Calculated properties

We ran r2SCAN on the (310) surface of RhBe (Pm-3m) and found that its electron work function is 4.45 eV. When ClSeTe (C2/m) is calculated with r²SCAN+rVV10, the heat of formation is -0.31 eV atom⁻¹. When Ta4N5 (I4/m) is calculated with isotropic Eliashberg theory in r²SCAN, the isotropic Eliashberg T_c is 11.5 K. We ran r2SCAN on A15 Zr3Sn (Pm-3n) and found that its bulk modulus B_0 is 106 GPa.